DFT results

Calculations on Au<sub>3</sub>InSbBi (P2<sub>1</sub>/m, #11) with PET-OMAD-S (machine-learned potential) (remark: doubtful: it relaxed to a cell whose proportions differ from the given one's by over 8%) yield a lowest optical phonon frequency at Γ (imaginary shown as negative) of 25.33 1/cm.
With r2SCAN, we obtain for a neutral Ta vacancy (next to 4 Mo and 4 Ta) in Ta3Mo5 (R3m) (32-atom cell) a density of electronic states g(E) within roughly 0.4 eV on either side of the Fermi level of 0.651 states/eV per atom.
Calculations on substitutional Mg on the Ca site (MgCa) in Pd<sub>6</sub>NbCa (P4/mmm, #123) (1-in-4 replacement) with r2SCAN yield a unit cell dimension a of 3.983 Å, a unit-cell parameter c of 8.018 Å, a ⟨d⟩ from the doped site to its 12 NNs of 2.838 Å and a volume change per atom of -1.346 %.
With TM, we obtain for substitutional Sb on the Mg site (SbMg) in wurtzite-derived Mg<sub>2</sub>PN<sub>3</sub> (1-in-16 replacement) a total spin moment per cell of 0.999 μB and a largest atomic spin magnetic moment of 0.253 μB.
With HLE17, we obtain for a neutral vacant Sb site (VSb) in Cu<sub>4</sub>PdSb (F-43m, #216) (24-atom host supercell) a density of electronic states g(E) within roughly 0.4 eV on either side of the Fermi level of 0.336 states/eV per atom.
With HSE06, we obtain for ordered Ga<sub>0.2</sub>Al<sub>0.8</sub>As<sub>0.4</sub>Sb<sub>0.6</sub> (P1, #1) a theoretical largest energy gap near the Fermi level of 1.351 eV and a theoretical energy gap between occupied and unoccupied states of 1.351 eV.
Calculations on the (100) surface of CsNaTe (P4/nmm) (13.1 Å film) with HSE06 yield an E<sub>vac</sub> − E<sub>CBM</sub> of 1.76 eV.
With r2SCAN+SOC, we obtain for substitutional Ti on the Pd site (TiPd) (site 2 of 2) in TiAl3-type InPd<sub>3</sub> (1-in-24 replacement) a density of electronic states g(E) within roughly 0.4 eV on either side of the Fermi level of 0.445 states/eV per atom.
Calculations on ZnBaSe<sub>2</sub> (101) (P4<sub>2</sub>/m, #84) (4.3 Å slab) with PBEsol yield a surface formation energy of 0.37 J/m².
With SOGGA, we obtain for substitutional Pb on the Ge site (PbGe) in Ta<sub>2</sub>Hf<sub>3</sub>Ge<sub>3</sub> (P6<sub>3</sub>/mcm, #193) (1-in-12 replacement) (remark: doubtful: it includes the strain energy of another functional's geometry) a substitution energy of 2.43 eV.
With HSE06, we obtain for the (10-11) surface of Cu2Ni3Ge2 (R-3m) (10.1 Å film) a density of electronic states g(E) within roughly 0.2 eV on either side of the Fermi level of 0.397 states/eV per atom.
Calculations on substitutional Al on the Zn site (AlZn) in ordered Cs<sub>2</sub>Cd<sub>0.5</sub>Zn<sub>0.5</sub>Pb (C2/m, #12) (1-in-4 replacement) with r2SCAN+rVV10 yield a theoretical largest energy gap near the Fermi level of 0.311 eV and a theoretical energy gap between occupied and unoccupied states of 0.000 eV.
Calculations on Zn<sub>2</sub>MgTe<sub>3</sub> (C222<sub>1</sub>, #20) with PBEsol yield a theoretical energy band gap of 1.51 eV.
Calculations on GaMnInF<sub>6</sub> (11-20) (P312, #149) (10.9 Å slab) with HSE06 yield an E<sub>vac</sub> − E<sub>CBM</sub> of 2.42 eV.
Calculations on substitutional Al on the Ta site (AlTa) in ditantalum silicide (I4/mcm, #140) (1-in-16 replacement) with HSE06 yield a density of electronic states g(E) within roughly 0.4 eV on either side of the Fermi level of 0.409 states/eV per atom.
With PET-MAD-S 1.6 (machine-learned potential), we obtain for Sr<sub>2</sub>CN<sub>2</sub>F<sub>2</sub> (10-11) (P-3m1, #164) (9.6 Å slab) a surface formation energy of 0.43 J/m².
With HSE06, we obtain for Al<sub>3</sub>Mn<sub>3</sub>Si<sub>2</sub>Ge (Fmm2, #42) a theoretical energy band gap of 1.99 eV.
Calculations on substitutional In on the Si site (InSi) (site 4 of 7) in MoSi<sub>7</sub>C<sub>8</sub> (P3m1, #156) (doped with 14.3% indium) with GFN1-xTB (tight binding) yield a density of electronic states g(E) within roughly 0.4 eV on either side of the Fermi level of 0.306 states/eV per atom.
Calculations on a neutral Y-on-Au antisite (YAu) (site 2 of 2) in Au<sub>2</sub>PtY (I-4m2, #119) (36-atom host supercell) with r2SCAN-L yield a density of electronic states g(E) within roughly 0.4 eV on either side of the Fermi level of 0.376 states/eV per atom.
Calculations on Ba2La4As3N2 (I4/mmm) with PET-MAD-S 1.6 (machine-learned potential) yield a lowest optical phonon frequency at Γ (imaginary shown as negative) of 30.10 1/cm.
Calculations on La3PdPtGe4 (Cm) with PBEsol yield a ΔE<sub>f</sub> of -0.98 eV atom⁻¹.
Calculations on Al<sub>3</sub>Cu<sub>2</sub>Sc (P6/mmm, #191) with r2SCAN yield a unit cell dimension a of 5.203 Å, a unit-cell parameter c of 3.988 Å, a ρ of 4.493 g/cc, a mean nearest-neighbour distance of 2.581 Å and a mean bond length at the Al site for 8-fold coordination of 2.549 Å.
With PBEsol, we obtain for a neutral Nb-on-Ti antisite in Ti2NbAl9 (I4/mmm) (48-atom cell) a density of electronic states g(E) within roughly 0.4 eV on either side of the Fermi level of 0.338 states/eV per atom.
Calculations on Rb<sub>2</sub>KCs<sub>3</sub>S<sub>6</sub> (Imm2, #44) with r2SCAN yield a mean atomic volume of 39.9 A^3/atom.